The (111) surface of K [Im-3m] (21.4 Å film) was studied in PBE, where its γ_surf equals 0.13 J m⁻². Measurements on K (bcc, Im-3m) find a mean surface energy of 0.149 J/m².
The (111) surface of Ta [Im-3m] (4.8 Å film) was studied in PET-MAD-S 1.6 (machine-learned potential), where its γ_surf equals 3.00 J m⁻². In experiments on Ta (Im-3m), the mean surface energy is 2.5 J/m² (solid-vapor, at the melting point).
A (010) slab of AlCuNi [Imm2] (5.0 Å film) was studied in PBE, where its γ_surf equals 1.83 J m⁻².
The (010) surface of HfTiSi2 [P21/m] (5.6 Å film) was studied in optB88-vdW (remark: doubtful: it includes the strain energy of another functional's geometry), where its γ_surf equals 1.96 J m⁻².
Within r2SCAN, a (11-20) slab of AgCl2Li [R3m] (4.0 Å film) (remark: doubtful: it includes the strain energy of another functional's geometry) is found to have a γ_surf of 0.15 J m⁻².
Within r2SCAN, a (110) slab of RuTeTi [F-43m] (10.7 Å film) is found to have a γ_surf of 1.39 J m⁻².
Within r2SCAN, the (110) surface of fluorite-type SrCl2 [Fm-3m] (17.1 Å film) is found to have a γ_surf of 0.33 J m⁻².
A (0001) slab of C40 tantalum digermanide (11.2 Å film) was studied in AM05 (remark: doubtful: it includes the strain energy of another functional's geometry), where its γ_surf equals 2.05 J m⁻².